Q: What does harmonic transition-state theory on RPBE//rev-vdW-DF2 give for the reaction H2O2* → OOH* + H* on Rh(111) precovered with 3.0 CH2CHCH2 per nm² (1.01 nm² cell) (remark: any barrier to entering the layer is left out; may be too fast, as any rise to the separated fragments isn't counted; a reactant or product has no intact minimum)?
A: The log10 γ (reaction probability per gas-phase collision with the surface, no blocking by the layer, 300 °C) is -9.3.

Task: estimate the harmonic transition-state theory on r2SCAN+rVV10//rev-vdW-DF2 result for the reaction HI* → H* + I* on Ru(0001) precovered with 9.8 CO per nm² (1.02 nm² cell) (remark: the same calculation in rev-vdW-DF2 missed its lab check on clean surfaces' barriers; any barrier to entering the layer is left out; the saddle is mainly another motion than the bond's breaking).
Answer: log10 γ (reaction probability per gas-phase collision with the surface, no blocking by the layer, 300 °C) 0.0

Task: estimate the harmonic transition-state theory on RPBE//rev-vdW-DF2 result for the reaction CH3CH2I* → CH2CH2I* + H* on Ir(111) precovered with 1.9 (EtCp) per nm² (1.61 nm² cell) (remark: any barrier to entering the layer is left out; further bonds break past the saddle).
Answer: log10 γ (reaction probability per gas-phase collision with the surface, no blocking by the layer, 300 °C) -6.6

Q: What does harmonic transition-state theory on r2SCAN+rVV10//rev-vdW-DF2 give for the reaction MoCp(CO)2(NO)* → Mo(CO)2(NO)* + (Cp)* on Mo(110) precovered with 9.1 CO per nm² (simulation cell of 1.75 nm² in the surface plane) (remark: the same calculation in rev-vdW-DF2 missed its lab check on clean surfaces' barriers; a lower path may have been missed; any barrier to entering the layer is left out; only an estimate, as no saddle converged; may be too fast, as any rise to the separated fragments isn't counted)?
A: The log10 γ (reaction probability per gas-phase collision with the surface, no blocking by the layer, 300 °C) is 0.0.